First-principles data

crystal  symmetry  system  method  remark  formation enthalpy [eV]
Ca3Pd4Al4  I-42m  neutral Al-on-Pd antisite defect, 33-atom cell, chemical potentials of the pure elements  rev-vdW-DF2  doubtful: it includes the strain energy of another functional's geometry  1.40
Ti4ZnInO2  P-6m2  neutral Ti-site vacancy (site 2 of 2), 32-atom cell, chemical potentials of the pure elements  r2SCAN  -  1.24
La5Ag2In  I4/mcm  neutral In vacancy, 32-atom cell, from the pure elements  HSE06  doubtful: it includes the strain energy of another functional's geometry  2.49
HfSn2PtS8  P3m1  neutral Sn-on-S antisite (site 7 of 8), 36-atom cell, from the pure elements  rVV10  -  1.27
CaY2SnN  P4/mmm  neutral Sn self-interstitial, 30-atom cell, chemical potentials of the pure elements  PET-OMat-S (machine-learned potential)  -  2.13
Ni  R-3m  neutral Ni interstitial, 27-atom cell, from the pure elements  HISS  doubtful: it includes the strain energy of another functional's geometry  5.53
Pt12PdIn3  P4/mmm  neutral Pd-on-In antisite defect (site 2 of 2), 32-atom cell, chemical potentials of the pure elements  r2SCAN  -  1.52
Cs2Y2S3Te  P3m1  neutral Y vacancy (next to 6 S), 32-atom cell, from the pure elements  vdW-DF2  doubtful: it includes the strain energy of another functional's geometry  8.67